Computed values

| Crystal | Symmetry | System | Method | Remark | Result |
|---|---|---|---|---|---|
| gaseous LaCl3(py) | - | name: trichloro(pyridine)lanthanum | binary-encounter-Bethe (BEB) theory on Hartree-Fock orbitals with an ωB97M-V threshold | not checked against measurements | Maxwellian EII rate coefficient at kT_e = 2 eV 6.2e-16 m³/s; Maxwellian EII rate coefficient at kT_e = 3 eV 5.4e-15 m³/s; Maxwellian EII rate coefficient at kT_e = 5 eV 3.6e-14 m³/s; Maxwellian EII rate coefficient at kT_e = 10 eV 1.8e-13 m³/s |
| Ge-O hydrolysis step in acidic wet etching of GeO₂ (modeled by the Ge(OGeH₃)₂(OH)-OGeH₃ cluster) with aqueous H₃O⁺ | - | associative pathway, 3 additional explicit waters, etchant concentration 1 mol/L | B3LYP-D4/C-PCM | this method missed its lab check; probably too high, as the hydronium must stay beside the bond | ΔG at 25 °C from the lower to the upper of the two points defining the ωB97M-V barrier 41.0 kJ mol⁻¹ |
| 3C-GaP | - | As dopant on a Ga site (AsGa), spin-polarized, total moment 0 μB at charge state +2 and 1 μB at charge state +1 | DFT-HSE06 | the same atoms are lower as another defect; from an extrapolated curve; such barriers missed their lab check, and real ones can be far lower | ΔE_b for electron capture, q = +2 (classical, from potential energy curves along the configuration coordinate) 1.93 eV |
| Cu | Fm3̄m, cubic | zinc as a solute on the (111) face, unreconstructed vicinal (332), close-packed B-type steps (triangular microfacet), terrace width 11.7 Å, one Zn per 7.6 Å of step length, Zn adatom at an hcp terrace site | DFT-PBEsol | - | Δz above the unrelaxed top layer of the terrace 1.85 angstrom; nearest Zn–Cu separation 2.41 angstrom |
| reaction Ru(C2H5)Cp(CO)2* → Ru(C2H5)(CO)2* + (Cp)* on Ru(0001) precovered with 3.8 NH per nm² | - | in-plane cell area 1.59 nm² | rev-vdW-DF2 | this method missed its lab check on clean surfaces' barriers; DFT didn't follow the whole path | forward activation barrier from the adsorbed reactant 0.59 eV; apparent activation energy relative to the gas-phase reactant -1.74 eV |
| additional germanium atom in the amorphous Ni₅₅W₄₅ matrix | - | relaxed from the largest voids, site-averaged | PBEsol on r2SCAN geometries | not checked against measurements; a learned potential made the glass; other atoms move most in some hops; some hops end in hardly any well | saddle-point energy of the lowest-barrier hop relative to bulk Ge 1.45 eV |
| β-Ga2O3 | C2/m | Si on Ga's site next to Zn on Ga's site, charge 0, at a 4-fold site of Ga, C1 symmetry, local vibrational mode: the highest of 4, mainly a stretch of O-Si | HSE06 at r2SCAN's lattice | its lab check passed, but had no case like this | ω_harm 944 1/cm |
| α-cristobalite SiO₂(101) with 4.9 Q3 silanols (single Si-OH) per nm² | - | reaction O-H* + CoCl2(tmeda) → O-CoCl(tmeda)* + HCl (first ligand exchange; tmeda = tetramethylethylenediamine), A = 1.63 nm² per surface cell | transition-state theory on ωB97M-V//r2SCAN+rVV10 | r2SCAN+rVV10 missed its lab check on barriers; the products lie above the transition state; the saddle may be that of another motion | log10 k (s⁻¹) for barrier crossing from the adsorbed state, 100 °C -1.7; log10 k (s⁻¹) for barrier crossing from the adsorbed state, 200 °C 1.2; log10 k (s⁻¹) for barrier crossing from the adsorbed state, 300 °C 3.2; log10 k (s⁻¹) for barrier crossing from the adsorbed state, 400 °C 4.5 |
| Si (Fd-3m) with Mn on 0.781% of the Si sites (3.9×10²⁰ cm⁻³) | - | periodic array of neutral dopants, at the undoped r2SCAN lattice, no spin-orbit coupling | DFT-r2SCAN | not checked against measurements | shift of the conduction band minimum on doping, referenced to the host atomic cores 0.026 eV; retained spectral weight at the conduction band minimum (CBM) 94 %; CBM weight on Mn 5.5 %; E_c(minority spin) − E_c(majority spin) -0.046 eV |
| amorphous In-Ga-Zn-O (In:Ga:Zn = 2:1:3) | - | Ga atom (bonded to 5 O; 3.77 Å from the defect) at interstitial H (charge -1; as a hydroxyl; nearest metals Zn at 2.5 Å, Zn at 2.5 Å, In at 2.7 Å, Ga at 2.7 Å and Zn at 3.2 Å) | LAK on r2SCAN geometries | such values missed their lab check; a learned potential made the glass; it may ionize in a larger cell; metals trap two of the electrons, and in HSE06 such forms are almost never as stable as charge +1 | ⁷¹Ga C_Q 6.6 MHz |
| TaN | P6̄m2, hexagonal | V dissolved, chemical potentials bounded by the elemental phases or spontaneous vacancy formation, competing compounds not considered | optB86b-vdW on r2SCAN geometries | not checked against measurements | activation energy for interstitial diffusion at equilibrium under Ta-rich conditions, referenced to the most stable site 11.84 eV; activation energy for interstitial diffusion at equilibrium under N-rich conditions, referenced to the most stable site 14.51 eV |
| CH₄* scission to CH₃* + H* on Si-terminated CoSi₂ (111) precovered by 5.4 CH₃ nm⁻² | - | in-plane cell area 1.12 nm² | RPBE//rev-vdW-DF2 | the surface itself rearranges; the layer rearranges into a lower form than its reference | reverse reaction barrier with respect to separately adsorbed products 2.02 eV |
| diamond cubic Si | Fd3̄m, cubic | Ga–Se defect pair (GaSi–SeSi), charge 0, spin 1/2, about C3v symmetry, nucleus: Se with 3 Si at 2.49 Å and 1 Ga at 2.63 Å, part of the defect, 2.49 Å from the atom with the most spin | DFT-HSE06 | probably depends on the cell's size | site spin magnetisation (Voronoi-cell integration) 0.035 electrons; PAW-sphere s spin population of the atom 0.038 electrons; PAW-sphere p spin population of the atom -0.013 electrons; N_d↑ − N_d↓ in the atom's PAW sphere 0.002 electrons |
| Si-site-doped SiGe (F-43m) with 7.3×10²⁰ V atoms per cm³ (3.12% of that sublattice) | - | ordered alloy phase, periodic dopants in the neutral charge state, undoped r2SCAN lattice vectors, spin-orbit effects omitted | HSE06 on r2SCAN geometries | not checked against measurements; unreliable, as the coarse k-mesh may polarize the carriers falsely | total magnetic moment per dopant 3 μB; V local moment 2.29 μB; spin moment on the atoms adjacent to V -0.08 μB |
| amorphous In-Ga-Zn oxide (In:Ga:Zn = 1:2:1) | - | Ga atom (neighbours O at 1.80, 1.85 and 1.86 Å; H at 1.58 Å; nearest metal Zn at 2.98 Å; 1.58 Å from the defect) at an O vacancy with one H 2.4 Å away (charge -1; as H on metal; the missing O was bonded to 3 Ga; the metals nearest to the vacant site are Ga at 1.4 Å, Zn at 2.0 Å, Ga at 2.3 Å, Zn at 3.0 Å and Ga at 3.2 Å) | HSE06 ΔSCF on r2SCAN geometries | not checked against measurements; a learned potential made the glass; metals trap two of the electrons, and in HSE06 such forms are almost never as stable as charge +1; without the cell's charged background, about 0.2 eV higher per unit of positive charge | Ga 2p chemical shift in binding energy, referenced to the average of all Ga sites in the defect-free film -0.24 eV |
| 4H-SiC | P63mc | C on Si's site next to vanadium (V, which isn't a vacancy) on Si's site, 4H polytype, charge -1, spin 1, on the quasi-cubic site of Si and the quasi-cubic site of Si, about C1 symmetry, nucleus: V with 4 C at 2.01 to 2.05 Å, part of the defect and with the most spin | DFT-HSE06 | - | site spin magnetisation (Voronoi-cell integration) 1.873 electrons; PAW-sphere s spin population of the atom 0.016 electrons; PAW-sphere p spin population of the atom 0.008 electrons; N_d↑ − N_d↓ in the atom's PAW sphere 1.801 electrons |
| reaction Ni(EtCp)2* → Ni(cyclo[C(CHCH3)CHCHCHCH])(EtCp)* + H* on Ni/Si-terminated NiSi(111) precovered with 3.9 I per nm² | - | in-plane cell area 1.54 nm² | harmonic transition-state theory on rev-vdW-DF2 | this method missed its lab check on clean surfaces' barriers; the layer rearranges into a higher form than its reference, and a lower one may exist; may be too fast, as any rise to the separated fragments isn't counted | log10 k_fwd (s⁻¹) at 200 °C 4.3; log10 k_fwd (s⁻¹) at 300 °C 5.9; log10 k_fwd (s⁻¹) at 400 °C 7.0 |
| amorphous gallium-zinc oxide (1:1 Ga:Zn) | - | Zn atom (bonded to 3 O; to 4 O without the defect; 2.19 Å from the defect) at an O vacancy (charge +2; the missing O was bonded to 1 Ga and 3 Zn; nearest metals Ga at 2.1 Å, Zn at 2.2 Å, Zn at 2.3 Å, Zn at 2.4 Å and Zn at 3.7 Å) | LAK on r2SCAN geometries | such values missed their lab check; a learned potential made the glass | ⁶⁷Zn NMR quadrupolar coupling parameter C_Q 56.9 MHz |
| rhombohedral perovskite LaAlO₃ | - | N–vacancy defect pair (NO–VAl), charge +2, C1 symmetry, local vibrational mode: the highest of 3 found about its light atoms | HSE06 at r2SCAN's lattice | its lab check passed, but had no case like this | ω_harm 1393 1/cm |
| β-Si3N4 | P63/m | Hf on Si's site next to a vacancy of N, charge -2, spin 1/2, on the N site with 3 Si at a mean 1.74 Å, about Cs symmetry, nucleus: N with 3 Si at 1.71 to 1.82 Å, 3.84 Å from the atom with the most spin, mean of 2 alike | DFT-HSE06 | - | smallest-magnitude principal value of the ¹⁴N hyperfine tensor 8.89 MHz; ¹⁴N A-tensor eigenvalue of intermediate magnitude 8.96 MHz; A(¹⁴N) principal value (largest in magnitude) 11.3 MHz; core polarisation term of the ¹⁴N isotropic HFCC -0.50 MHz |
| amorphous indium-zinc oxide (1:5 In:Zn) | - | O atom (neighbours Zn at 1.89 Å (which has 3 O), Zn at 1.95 Å (4 O), Zn at 1.98 Å (4 O), Zn at 2.03 Å (4 O); 3.03 Å from the defect) at an O vacancy with one H 2.6 Å away (charge +1; as H on metal; the missing O was bonded to 1 In and 3 Zn; the metals nearest to the vacant site are Zn at 2.4 Å, Zn at 2.6 Å, Zn at 2.7 Å, In at 2.9 Å and Zn at 3.1 Å) | LAK on r2SCAN geometries | such values missed their lab check; a learned potential made the glass; includes a lasting rearrangement of the glass | ¹⁷O quadrupolar coupling constant C_Q 3.29 MHz; electric field gradient asymmetry parameter 0.59 |
| tetragonal P4mm PbZr₀.₅Ti₀.₅O₃(001) ferroelectric capacitor with Al(001) electrodes under short-circuit boundary conditions | - | 16 cation planes thick, ending in (Zr,Ti)O2 below and PbO above, ordered alloy, fcc Al strained to fit the film, abrupt single-domain model, at the top electrode | RPBE on r2SCAN+rVV10 geometries | the same calculation in r2SCAN+rVV10 missed its lab check; an electrode reconstructed; carriers spilled into the film in r2SCAN+rVV10, so barriers and fields reflect a pinned band edge, not the interface; includes any change in the interface's bonding | electron barrier change ΔΦ_n upon polarization switching (away from the electrode minus toward it) 0.41 eV |
| rhombohedral BaTiO₃ | - | Pb dopant on a Ba site (PbBa) | DFT-HSE06 | spin-orbit coupling matters here, and is left out; the host's gap is unsure | E(2+/0) - E_VBM 0.62 eV; E_CBM - E(2+/0) 3.53 eV |
| gaseous Ru(allyl)(CO)2 | - | name: (allyl)dicarbonylruthenium | binary-encounter-Bethe (BEB) theory on G0W0 levels//ωB97X-D3(BJ) | not checked against measurements | maximum total electron-impact ionization cross section 20.7 Å²; electron energy at the peak of the ionisation cross section 78 eV |
| amorphous indium-gallium oxide (1:5 In:Ga) | - | O atom (of a hydroxyl; neighbours Ga at 1.85 Å (which has 4 O), In at 2.12 Å (6 O); H at 1.019 Å; 1.02 Å from the defect) at interstitial H (charge +1; as a hydroxyl; nearest metals Ga at 2.4 Å, Ga at 2.5 Å, In at 2.5 Å, Ga at 2.7 Å and Ga at 3.3 Å), convolved with a 1 eV broadening function, energies calibrated on the observed peak of ZnO | LAK with a full core hole on r2SCAN geometries | not checked against measurements; a learned potential made the glass | oxygen K-edge photoabsorption cross section at peak 1 of 2 1.59 Mb; O K-edge XAS peak cross-section (peak 2 of 2) 0.43 Mb |
| gas-phase dissociative ionization e⁻ + Ru(NH2)(hfac)(CO)2 → Ru(NH2)(hfac)(CO)⁺ + CO + 2 e⁻ | - | hfac: hexafluoroacetylacetonato | r2SCAN-D4//ωB97X-D3(BJ) | not checked against measurements | E_th (thermochemical, 0 K) 9.80 eV |
| interstitial C near the interface of SiO₂ with the ±c faces of 4H-SiC | - | C-face (0001̄) 4H-SiC/a-SiO₂ interface 2, 4.5 Å into the SiO₂, 1 O + 1 Si bonds when charged +2, 1 O + 2 Si bonds when charged -2 | DFT-HSE06 | one site in one model; includes a wider rearrangement of the stack; not converged with the cell's size; this method missed its lab check | effective electron correlation energy, U_eff, of the defect in charge state +1 0.53 eV |
| single Ga atom on freestanding 1H-MoTe₂ monolayer with one Te vacancy in the top Te layer | - | - | RPBE on r2SCAN+rVV10 geometries | not checked against measurements | top-to-bottom penetration barrier (E_b) from the as-landed adsorbed state 3.28 eV; activation energy for passing through the sheet from below, starting from the landing site 2.01 eV |
| wurtzite ZnO | P63mc | Na on Zn's site next to S on O's site, charge +1, atom: Na with 5 O at 2.16 to 2.72 Å, 3 Zn at 2.61 to 2.79 Å and 1 S at 2.68 Å, part of the defect | r2SCAN ΔSCF | such values missed their lab check, which had only other elements | ΔE_B(Na 1s) relative to Na_Zn (q = -1) 1.72 eV; initial-state contribution to the Na 1s core-level shift relative to substitutional Na on the Zn site in charge state -1 1.87 eV; final-state relaxation contribution to the Na 1s BE shift (reference: Na on the Zn sublattice at charge -1) -0.15 eV |
| pristine AlN(101̄0) | - | ordered monolayer of the phosphonic acid C6H6F9O3P (R-PO(OH)2 → RPO3H* + H*, R = 1H,1H,2H,2H-perfluorohexyl, H* on a surface anion), surface density 3.24 molecules per nm², 1 in each cell | optB88-vdW on rev-vdW-DF2 geometries | this kind of calculation missed its lab check; such changes were mostly too negative; protons moved, so the layer isn't quite the equation's product | work function change upon coating (vacuum level shift, no band bending) 2.62 eV |
| amorphous In-Ga-Zn-O (In:Ga:Zn = 3:2:1) | - | metal with a share of the trapped electrons at interstitial H (charge -1; with two electrons trapped on metals) | HSE06 on r2SCAN geometries | such values missed their lab check; a learned potential made the glass; most sites may ionize in a larger cell; some sites aren't minima in HSE06; some sites include a lasting rearrangement of the glass; most sites are probably less stable than at charge +1 | absolute ⁷¹Ga C_Q (mean of 5 sites where that metal is Ga) 19.4 MHz; smallest magnitude of the ⁷¹Ga quadrupole coupling constant C_Q over 5 sites where the metal is Ga 9.5 MHz; highest gallium-71 quadrupolar coupling magnitude C_Q across 5 sites where the atom is gallium 25.3 MHz; std. dev. (1σ) of abs(C_Q) for ⁷¹Ga over 5 sites where the atom is Ga 6.3 MHz |
| hydroxyl-covered monoclinic ZrO₂(1̄11) with a bridging OH density of 4.5 × 10¹⁴ cm⁻² | - | surface Zr atom (bonded to 6 O, and to S of the adsorbate; 1.3 Å below the adsorbate-free surface's top heavy atom) beside intact adsorbed BuSH, surface coverage 0.75 nm⁻² | PBEsol ΔSCF on r2SCAN+rVV10 geometries | its lab check passed, but had no case like this; its calibration, in a metal, may not carry over; at best metastable, as a reacted form is lower; a bond of the surface opens; less sure for a transition metal in a compound | Zr 3d5/2 core-level binding energy (CLBE, from the surface's pre-adsorption vacuum level, aligned to one measured peak) 185.91 eV |